Calculated properties

bare ZrN(100) following iodine adsorption, 7.2 × 10¹⁴ cm⁻² I added, reaction 1/2 I2(g) → I(surface), lateral cell area of 0.84 nm² / rev-vdW-DF2//r²SCAN+rVV10 (remark: not checked against measurements) / mean ΔE_rxn from zero up to this coverage -1.80 eV / interval-averaged reaction energy (coverage from 4.8/nm² to the current coverage) -1.06 eV
Ag(100) slab, initially bare, with F surface coverage of 18.1 atoms per square nanometre, reaction 1/2 F2(g) → F(surface), lateral cell area of 1.33 nm² / RPBE//r²SCAN+rVV10 (remark: r2SCAN+rVV10 missed its lab check; a rebuilt layer, which a real surface needn't reach) / mean ΔE_rxn from zero up to this coverage -2.04 eV / interval-averaged reaction energy (coverage from 12.0/nm² to the current coverage) -2.02 eV
H-passivated Ge(110), one H per top Ge, with 0.7 nm⁻² O added by adsorption, reaction H2O(g) → O(surface) + H2(g), lateral cell area of 1.36 nm² / rev-vdW-DF2//r²SCAN+rVV10 (remark: r2SCAN+rVV10 missed its lab check on metals) / mean ΔE_rxn from zero up to this coverage -0.10 eV
GaN(10-10), with one OH on each top Ga and one H on each top N, after replacing 1.0 OH per nm² by Br, reaction OH(surface) + 1/2 Br2(g) → Br(surface) + 1/2 O2(g) + 1/2 H2(g), 0.99 nm² cell / HSE06//r²SCAN+rVV10 (remark: not checked against measurements) / mean ΔE_rxn from zero up to this coverage 1.43 eV